Ta$_4$FeP in P4/mcc was studied in GGA-PBEsol, where its magnetization M equals 0.00 μB per atom.

Within r²SCAN, Cs$_2$AgGeCl$_5$ in C2/m is found to have a magnetization M of 0.00 μB per atom.

Zn$_4$Te$_5$ in C2 was studied in r2SCAN+rVV10, where its magnetization M equals 0.00 μB per atom.

Li$_2$AgAs in F-43m was studied in HSE, where its magnetization M equals 0.00 μB per atom.

PbBiTe in P-3m1 was studied in r2SCAN+rVV10, where its magnetization M equals 0.00 μB per atom.

Within r2SCAN+rVV10, SbPO$_4$ in P2$_1$/m is found to have a magnetization M of 0.00 μB per atom.

Ba2Rh3Pt in R-3m was studied in r²SCAN (remark: the magnetic order is undecided), where its magnetization M equals 0.09 μB per atom.

Within optB86b-vdW, 4H-PbI$_2$ is found to have a magnetization M of 0.00 μB per atom.

Ta$_6$BeGe in Pm-3 was studied in r²SCAN, where its magnetization M equals 0.00 μB per atom.

Within r²SCAN, infinite-layer LaNiO$_2$ is found to have a magnetization M of 0.00 μB per atom.

CsAu$_3$Zn$_4$ in P4/mmm was studied in r²SCAN, where its magnetization M equals 0.00 μB per atom.

Ca2Pd2Ga in C2/c was studied in r²SCAN, where its magnetization M equals 0.00 μB per atom.

Within r²SCAN, Sr$_2$Cu$_2$CoO$_2$Se$_2$ in I4/mmm is found to have a magnetization M of 0.00 μB per atom.

Within GGA-PBEsol, Ca$_2$YOF$_5$ in Imm2 is found to have a magnetization M of 0.00 μB per atom.

Within r2SCAN+rVV10, AuGe$_2$SbTe$_4$ in Cmmm is found to have a magnetization M of 0.00 μB per atom.

Within r²SCAN, Re$_3$N in R3m is found to have a magnetization M of 0.00 μB per atom.

Within r2SCAN+rVV10, YScAu$_2$Sn$_2$ in P-4m2 is found to have a magnetization M of 0.00 μB per atom.

NaBiNb$_2$O$_7$ in P2$_1$2$_1$2$_1$ was studied in HSE, where its magnetization M equals 0.00 μB per atom.

Ra3GeO in Pnma was studied in r2SCAN+rVV10, where its magnetization M equals 0.00 μB per atom.

Within vdW-DF3-opt2, ScTaSe2S2 in C2/m is found to have a magnetization M of 0.00 μB per atom.

Within r2SCAN+rVV10, (AsI$_3$)(PI$_3$) in R3 is found to have a magnetization M of 0.00 μB per atom.

Within optB86b-vdW, InOI in Pmmn is found to have a magnetization M of 0.00 μB per atom.

Within HSE, AuScO2 in R-3m is found to have a magnetization M of 0.00 μB per atom.

Within HSE, hexagonal Li$_3$Sb is found to have a magnetization M of 0.00 μB per atom.

Within r2SCAN+rVV10, PbBiTe$_4$ in P2/m is found to have a magnetization M of 0.00 μB per atom.

Within r²SCAN, SrPtAs in P-6m2 is found to have a magnetization M of 0.00 μB per atom.

Within r²SCAN, ScSbO3 in Pnma is found to have a magnetization M of 0.00 μB per atom.

RbSiH$_3$ in P2$_1$/m was studied in r2SCAN+rVV10, where its magnetization M equals 0.00 μB per atom.

Within r2SCAN+rVV10, Rb$_2$ZrSnTe$_4$ in C2/c is found to have a magnetization M of 0.00 μB per atom.

Within r2SCAN+rVV10, Cs$_2$Ag$_3$I$_7$ in Pm is found to have a magnetization M of 0.00 μB per atom.

Within r²SCAN, BaAu$_2$Si$_2$ in I4/mmm is found to have a magnetization M of 0.00 μB per atom.

Within r2SCAN+rVV10, Re$_3$SnAs$_6$ in Cmce is found to have a magnetization M of 0.00 μB per atom.